DFT results

crystal	system	functional	remark	result
W at the Σ9 (114)[1-10] symmetric tilt boundary in body-centred cubic Mo	sitting substitutionally on Mo positions, solute excess counted as 4.75 solute atoms per nm²	PBEsol + Landauer transport	the same calculation in r2SCAN missed its lab check on pure metals' clean boundaries; the solute hardly binds there; the solute's site lies off the boundary plane; may not be converged	excess specific resistance relative to the clean boundary 0.027 fΩ m²; Sharvin-corrected specific resistance 0.866 fΩ m²; mean electron reflectivity 52.3 %; specific Landauer conductance (per unit area) 0.6042 ×10¹⁵ S/m²
Mo substituting for Ni at the Σ3 (112)[1-10] symmetric tilt grain boundary in CsCl-type NiAl	solute coverage of 2.49 nm⁻²	LAK + Landauer transport	the same calculation in r2SCAN missed its lab check on pure metals' clean boundaries; may not be converged	excess specific resistance relative to the clean boundary 0.453 fΩ m²; Sharvin-corrected specific resistance 0.759 fΩ m²; mean electron reflectivity 44.3 %; specific Landauer conductance (per unit area) 0.5831 ×10¹⁵ S/m²
Al-doped Σ5 (310)[001] symmetric tilt grain boundary in fcc Cu	sitting substitutionally on Cu positions, solute excess counted as 1.24 solute atoms per nm²	r2SCAN + Landauer transport	this method missed its lab check on pure metals' clean boundaries; may not be converged	excess specific resistance relative to the clean boundary -0.017 fΩ m²; Sharvin-corrected specific resistance 0.136 fΩ m²; mean electron reflectivity 13.5 %; specific Landauer conductance (per unit area) 0.9914 ×10¹⁵ S/m²
Al at the (11-21)[1-100] symmetric tilt grain boundary in hcp Ru	substituting for Ru, 2.39 solute atoms per nm²	r2SCAN + Landauer transport	this method missed its lab check on pure metals' clean boundaries; may not be converged	excess specific resistance relative to the clean boundary 0.138 fΩ m²; Sharvin-corrected specific resistance 0.535 fΩ m²; mean electron reflectivity 45.6 %; specific Landauer conductance (per unit area) 0.8529 ×10¹⁵ S/m²
interstitial oxygen at the asymmetric 35.4° Σ27 grain boundary (1 -4 1)/(-11 -4 5) in face-centred cubic rhodium	site 2 of 146, sorted from most to least stable with an ML potential, 1.09 solute atoms nm⁻²	LAK + Landauer transport	the same calculation in r2SCAN missed its lab check on pure metals' clean boundaries	excess specific resistance relative to the clean boundary 0.028 fΩ m²; Sharvin-corrected specific resistance 0.460 fΩ m²; mean electron reflectivity seen from the (1 -4 1) grain 52.5 %; mean electron reflectivity seen from the (-11 -4 5) grain 52.0 %; specific Landauer conductance (per unit area) 1.135 ×10¹⁵ S/m²
Al substituting for Ru at the Σ3 (112)[1-10] symmetric tilt grain boundary in CsCl-type RuAl	1.15 solute atoms per nm²	r2SCAN + Landauer transport	this method missed its lab check on pure metals' clean boundaries; may not be converged	excess specific resistance relative to the clean boundary 0.226 fΩ m²; Sharvin-corrected specific resistance 0.882 fΩ m²; mean electron reflectivity 54.5 %; specific Landauer conductance (per unit area) 0.6187 ×10¹⁵ S/m²